Calculated properties

Mo3Rh (No. 223) was studied in PET-OMat-S (machine-learned potential), where its formation energy equals -0.02 eV per atom.